First-principles data

We ran GGA-PBEsol on neutral Vac_{H} (next to 1 P) in H4PF (#186) (36-atom supercell, referenced to the pure elements) and found that its ΔE_f is 1.7 eV.
We ran r²SCAN on neutral Vac_{In} in Ca4In2N (#141) (28-atom supercell, referenced to the pure elements) (remark: doubtful: it includes the strain energy of another functional's geometry) and found that its ΔE_f is 2.3 eV.
When neutral O_{i} in Hf4C3N (#221) (32-atom supercell, referenced to the pure elements) is calculated with LDA (remark: doubtful: it includes the strain energy of another functional's geometry), the ΔE_f is -0.2 eV.
We ran RPBE on neutral N_{i} in Zr3TiN2 (#38) (24-atom supercell, referenced to the pure elements) (remark: doubtful: it includes the strain energy of another functional's geometry) and found that its ΔE_f is -2.9 eV.